Simulation summary

According to HSE06 hybrid DFT, the (0 1 0) surface of CsNC (No. 38) (slab thickness = 17.2 Å) has a conduction band minimum below the vacuum level of 0.96 eV. At the GGA-PBEsol level, the (11$\bar{2}$0) surface of In$_{3}$P$_{2}$Sb (No. 156) (slab thickness = 6.5 Å) shows a conduction band minimum below the vacuum level of 4.58 eV.